MS-B86bl predicts that a (112̄0) slab of ordered Hg₀.₅Zn₀.₅S (about 8 Å thick (on the ordered crystal's own axes)) has an ionization potential of 5.81 eV.
hybrid DFT (HSE06) predicts that ordered AlP₀.₅As₀.₅ (110) [I4̄2d, no. 122] (9.8 Å film) has an ionization potential of 6.01 eV.
DFT (r2SCAN) gives GeSi₂ (110) [I4₁/amd, no. 141] (6.9 Å film, hydrogen-capped) an ionization potential of 5.34 eV.
HSE12 gives a (112̄0) slab of CuIrS₂ (about 14 Å thick (on the ordered crystal's own axes)) an ionization potential of 5.92 eV.
DFT (LDA) predicts that a (10-10) film of NaSrBi (about 7 Å thick (on the ordered crystal's own axes), with Ba for the outermost Sr) has an ionization potential of 3.03 eV.
DFT (r2SCAN) gives ScVO₃ (112̄0) [R3̄, no. 148] (10.3 Å film) an ionization potential of 3.94 eV.
HSE12 gives BeZn₂Te₃ (100) [Imm2, no. 44] (6.3 Å film) an ionization potential of 5.97 eV.
DFT (PBEsol) gives AuGaSe₂ (010) [Pna2₁, no. 33] (12.8 Å film) an ionization potential of 5.25 eV.
r²SCAN+SOC gives the (110) surface of CdSn4Te5 [I4] (13.9 Å film) an ionization potential of 4.39 eV.
DFT (PBEsol) predicts that a substitutional sulfur impurity at the selenium site (S_Se) (3-fold site) in a sheet of HfSe₃ (1 in 48) has an ionization potential of 5.16 eV.
DFT (r2SCAN) predicts that Sc₂BiSbO₈ (010) [Cmmm, no. 65] (3.5 Å film) has an ionization potential of 6.77 eV.
DFT (PBEsol) gives Cs₂SnCl₂At₂ (100) [I4/mmm, no. 139] (5.6 Å film) an ionization potential of 5.00 eV.
HSE06+D3 predicts that a sheet of Hf2ZrTiSe8 [C2/m] (1 layer) has an ionization potential of 5.95 eV.
r²SCAN+rVV10 gives a two-dimensional structure of Hf₃TiS₄Se₄ [Cm, no. 8] (2 layers) an ionization potential of 6.02 eV.
DFT (PBEsol) gives the (11-20) surface of Ca2Au2PSb [P3m1] (8.9 Å film) an ionization potential of 3.97 eV.
HISS+SOC predicts that SrAgBiSe₃ (010) [P2₁/m, no. 11] (10.4 Å film) has an ionization potential of 6.02 eV.